Simulation summary

MnPd4Al5 [P4/mmm, #123] | r2SCAN | mean Bader charge (Mn) -0.46 e | mean Bader charge (Pd) -1.82 e | mean Bader charge (Al) 1.55 e